compound & space group & case & functional & remark & result \\
\hline
WRuO4 & Cmmm & -1.2% biaxial strain in the (001) plane & PBEsol & - & DOS within ~0.2 eV of E$_F$ 0.530 states/eV per atom \\
ReSSe & - & 2D sheet & PBEsol & - & DOS within ~0.2 eV of E$_F$ 0.548 states/eV per atom; largest local spin magnetic moment μ$_{spin}$ 0.000 μB; spin polarisation of the electronic states near the Fermi level 14.88 % \\
Si & Pm-3m & - & r2SCAN+D3(BJ) & - & DOS within ~0.2 eV of E$_F$ 0.393 states/eV per atom; average Fermi velocity 13.64 10⁵ m/s \\
CoPt$_2$NiAl$_4$ & Amm2 & +4.5% biaxial strain in the (001) plane, other dimensions held & PBEsol & - & DOS within ~0.2 eV of E$_F$ 0.550 states/eV per atom; total energy per atom referenced to zero strain 62.48 meV per atom; average in-plane stress (σ$_{xx}$ + σ$_{yy}$)/2 (tensile > 0) 15.12 GPa \\
CaGa$_2$ & P6$_3$/mmc & - & optB88-vdW & - & DOS within ~0.2 eV of E$_F$ 0.125 states/eV per atom \\
MgIrAs2 & R3m & at 4.5 GPa & PBE & - & DOS within ~0.2 eV of E$_F$ 0.509 states/eV per atom; average Fermi velocity 5.055 10⁵ m/s \\
TiWN & P31m & +2.4% biaxial strain in the (0001) plane, other dimensions held & r2SCAN & - & DOS within ~0.2 eV of E$_F$ 0.430 states/eV per atom \\
Pd$_3$Bi$_2$S$_2$ & R-3m & - & PBEsol & - & DOS within ~0.2 eV of E$_F$ 0.448 states/eV per atom \\
MnCrC$_2$ & Amm2 & - & PW91 & - & DOS within ~0.2 eV of E$_F$ 0.468 states/eV per atom; average Fermi velocity 3.659 10⁵ m/s \\
Cu2CoGeS4 & I-42m & - & PBE & not the ground state & DOS within ~0.2 eV of E$_F$ 0.432 states/eV per atom; spin polarisation of the electronic states near the Fermi level -46.94 %; largest local spin magnetic moment μ$_{spin}$ 1.822 μB \\
rock-salt ZrN & - & -1% uniaxial strain along [110] & PBE & - & DOS within ~0.2 eV of E$_F$ 0.323 states/eV per atom; average Fermi velocity 10.30 10⁵ m/s \\
Sn2CGe & P-4m2 & - & PBEsol & - & DOS within ~0.2 eV of E$_F$ 0.183 states/eV per atom; average Fermi velocity 3.889 10⁵ m/s; isotropic shear modulus μ (Hill approximation) 37.89 GPa; aggregate Young's modulus Y (VRH) 97.85 GPa; C$_{11}$ 123.5 GPa; C$_{12}$ 52.41 GPa \\